Computed values

Calculations on the band of the scissor of NH2 bonded to Hf and Si (mixed with the scissor of NH2 bonded to Hf; scissor of NH2 bonded to Si; 2 modes per cell) at the reacting site before the step N-H* + N-Hf(NH2)3* → (N)2Hf(NH2)2* + NH3 (earlier: HfCl4 binds at N-H and loses Cl as HCl, then NH3 replaces the grafted group's Cl with NH2, releasing HCl (three times)) on β-phase Si<sub>3</sub>N<sub>4</sub> (0001) surface with areal densities of 6.0 NH<sub>2</sub>/nm² and 6.0 NH/nm² (slab model with a cell area of 1.5 nm²) with r2SCAN+rVV10 (remark: such values missed their lab check in r2SCAN+rVV10) yield a harmonic band position averaged over modes with intensities as weights of 1574 cm⁻¹ and a harmonic wavenumber ν̃ of the deuterated analogue (D instead of H) of 1163 cm⁻¹. With transition-state theory with Eckart tunneling on PBE0-D3(BJ)//ωB97X-D3(BJ), we obtain for the gas-phase protolysis SiH3N(CH3)2 + HN(CH3)2 → SiH2(N(CH3)2)2 + H2 (remark: the same calculation in ωB97M-V missed its lab check on rates) a base-10 logarithm of the limiting high-pressure rate constant k<sub>∞</sub> in cm³ molecule⁻¹ s⁻¹ at 100 °C of -29.8, a base-10 logarithm of the limiting high-pressure rate constant k<sub>∞</sub> in cm³ molecule⁻¹ s⁻¹ at 200 °C of -26.9, a base-10 logarithm of the limiting high-pressure rate constant k<sub>∞</sub> in cm³ molecule⁻¹ s⁻¹ at 300 °C of -24.9 and a base-10 logarithm of the limiting high-pressure rate constant k<sub>∞</sub> in cm³ molecule⁻¹ s⁻¹ at 400 °C of -23.4. With r2SCAN-D4/SMD//B3LYP-D4, we obtain for the aqueous cleavage of the Ti-N bond of Ti(OOH)(OH)2-NHTi(OH)3 (a cluster model of titanium nitride in peroxide) by H3PO4 (pathway with the entering group first bound to the metal, at 1 M etchant with 3 more explicit waters) (remark: this method missed its lab check; includes the metal's uptake of water; the metal may hold too few waters; forms with a further bridge, which can be much lower, were left out) a complexation free energy at 25 °C (reactant complex minus separated reactants) of -45.5 kJ mol⁻¹, a Gibbs free energy of the first transition state (Ti-O bond formation) relative to the separated reactants at 25 °C of 1.9 kJ mol⁻¹, a Gibbs free energy change from the separated reactants to the bond-intact intermediate bearing a new non-water ligand on the metal center at 25 °C of -49.9 kJ mol⁻¹, a ΔG‡ of the second TS (Ti–N scission with H transfer, 25 °C) measured from the separated reactants of -26.5 kJ mol⁻¹ and a G<sub>rel</sub> of the product complex (25 °C, reference: infinitely separated reactants) of -141.2 kJ mol⁻¹. With LAK on r2SCAN geometries, we obtain for an O atom (bonded to 1 In, 1 Ga and 1 Zn; 3.14 Å from the defect) at interstitial H (charge -1; as H on metal; nearest metals Zn at 1.6 Å, Zn at 1.8 Å, Zn at 3.0 Å, Zn at 3.6 Å and Ga at 3.7 Å) in amorphous 3:1:2 indium-gallium-zinc oxide (remark: such values missed their lab check; a learned potential made the glass; usually not the lowest form at this charge; includes a lasting rearrangement of the glass) a C_Q(¹⁷O) of 4.88 MHz. With dielectric-dependent r2SCAN hybrid on r2SCAN geometries, we obtain for substitutional Ge on the Si site at the Si-core 30° Shockley partial in the basal plane of SiC [P6<sub>3</sub>mc, No. 186] (4H polytype, Burgers vector 1/3⟨1-100⟩, line along ⟨11-20⟩, glide plane (0001), core structure: glide set, with its core atoms paired along the line, one defect per 12.3 Å of line) (remark: the same calculation in r2SCAN missed its lab check in Si) a defect–dislocation binding energy for q = 0, positive for attraction of 0.16 eV. Calculations on the reaction O-H* + MgCp2 → O-Mg(C5H5)* + CpH (first ligand exchange) on hydroxylated α-Al<sub>2</sub>O<sub>3</sub>(0001) with 5.1 terminal and 5.1 bridging OH per nm² (computational cell spanning 1.37 nm^2) with HSE06-D3(BJ)//r2SCAN+rVV10 (remark: r2SCAN+rVV10 missed its lab check on barriers; other bonds change too) yield a transition-state energy above the adsorbed reactants of 0.70 eV, a saddle-point energy relative to the reactant asymptote of -0.91 eV and an E<sub>a</sub>,rev (from adsorbed products) of 1.02 eV. Calculations on the (As<sub>Ge</sub>–Sb<sub>Ge</sub>) defect complex in rutile GeO<sub>2</sub> (q = 0) with r2SCAN (remark: such values missed their lab check) yield a ΔE<sub>B</sub>(Ge 2p) w.r.t. perfect bulk (initial-state approx., 1 atom, 4.3 Å from defect center) of -0.14 eV and a ΔE<sub>B</sub>(Ge 2p) w.r.t. perfect bulk (initial-state approx., 1 atom, 4.4 Å from defect center) of 0.14 eV. With ωB97M-V/C-PCM//B3LYP-D4, we obtain for Si–O bond cleavage in SiH(GeH<sub>3</sub>)<sub>2</sub>-OH (a cluster model of SiGe) by HF in aqueous solution (microsolvated by 3 extra waters, 1 mol/L etchant, associative route) (remark: this method missed its lab check; the change with temperature is unreliable) a log10(k<sub>Eyring</sub>/s⁻¹) per bond at 80 °C with 1 mol/L etchant of 1.4. With TASK on r2SCAN+rVV10 geometries, we obtain for a shorted capacitor of polar (Pca21) Hf0.5Zr0.5O2 (001) on Ti-ended TiN(111) and under Ta(110) (8 cation planes thick, ordered alloy, rock-salt TiN and bcc Ta strained to fit the film, abrupt single-domain model, polarization counted from cubic fluorite) (remark: not checked against measurements) a ΔΦ<sub>Bn</sub> (mean of top and bottom interfaces, up minus down polarization) of 0.74 eV. With LDA on PBEsol geometries, we obtain for amorphous solid Ni<sub>30</sub>Al<sub>45</sub>C<sub>25</sub> (melt-and-quench method) (remark: some light atoms bonded to each other; not fully relaxed; a learned potential made the glass) a density of states at the Fermi level of 0.28 states/(eV atom). With rev-vdW-DF2//r2SCAN+rVV10, we obtain for the reaction O-H* + InMe3 → O-InMe2* + CH4 (first ligand exchange) on dried amorphous SiO2, with strained, exposed Si and 1.4 free OH per nm² (computational cell spanning 1.45 nm^2) (remark: r2SCAN+rVV10 missed its lab check on barriers; one patch of a glass that a learned potential made) a saddle-point energy relative to the reactant asymptote of -0.31 eV and an E<sub>a</sub>,rev (from adsorbed products) of 1.44 eV. Calculations on an O atom (bonded to 2 Si at 1.60 to 1.69 Å with an angle of 115°; 2.3 Å from the defect's centre; 2.8 Å into the amorphous SiO2 from the interface at the Si face (0001) of 4H-SiC) at interstitial H (charge -1; 3.1 Å into the amorphous SiO2 from the interface at the Si face (0001) of 4H-SiC) in a stack of N-incorporated SiO<sub>2</sub> on the polar surfaces of 4H-SiC with HSE06 ΔSCF (remark: atoms' shifts narrowly missed their lab check; one small model of the interface) yield an oxygen 1s binding energy minus its average over the interior of the amorphous SiO<sub>2</sub> lacking the defect of -2.21 eV. With PBE0-D3(BJ) on r2SCAN+rVV10 geometries, we obtain for the reaction Ti-O + NH3 → Ti-NH2 + H-O of one molecule with one Ti-O bond in amorphous-phase SrTiO<sub>3</sub> (one representative 1.78 Å bond forming angles of 99°, 108° and 133° at O, with 4 O ligands on the attacked Ti and 1 Ti and 3 Sr on the leaving O) (remark: barely checked against measurements; a learned potential made the glass; other bonds change too; probably about 0.2 eV too low, to judge by coupled cluster on molecules; the search is unsure in glasses with a metal; the attacked bond doesn't fully break) a transition state energy E<sub>TS</sub> (referenced to the free gas and pristine glass) of 1.72 eV. Calculations on an O atom (bonded to 2 In and 2 Zn; 2.93 Å from the defect) at an O vacancy holding one H (charge +1; as H on metal; the missing O was bonded to 1 In, 1 Ga and 1 Zn; nearest metals Zn at 1.9 Å, In at 2.2 Å, In at 3.0 Å, Zn at 3.1 Å and Zn at 3.1 Å) in amorphous In-Ga-Zn oxide (In:Ga:Zn = 2:1:3) with LAK on r2SCAN geometries (remark: such values missed their lab check; a learned potential made the glass; includes a lasting rearrangement of the glass) yield a C_Q(¹⁷O) of 3.01 MHz. With r2SCAN on r2SCAN+rVV10 geometries, we obtain for a Si atom (in C4H11O3Si; bonded to 3 O, and to 2 O of the surface) of the adsorbed product of the step O-Si(OEt)3* + H2O → O-Si(OH)(OEt)2* + EtOH (earlier: Si(OEt)4 binds at O-H and loses OEt as EtOH) on hydroxylated (-111) surface of monoclinic HfO<sub>2</sub> with 2.3 terminal and 2.3 bridging OH groups per nm² (coverage 0.76 × 10¹⁴ cm⁻²) (remark: the product may have lower forms) an atoms-in-molecules (AIM) charge on Si in the ground state of 3.20 e, a q<sub>Bader</sub>(Si) with the core hole (hole charge included) of 3.33 e and an increase in the adsorbate's Bader electron population with the core hole (an overestimate of the charge transfer) of 0.43. Calculations on SiMe3(NMe2) adsorbed on bare monoclinic ZrO2(001) (intact molecule, surface coverage 0.93 nm^-2) with r2SCAN+rVV10 (remark: the surface is metastable, as it has a lower form; a bond of the surface opens) yield a Bader net charge on the adsorbed molecule or its fragments of 0.06 e and an adsorbate-induced shift of the vacuum level of -1.02 eV.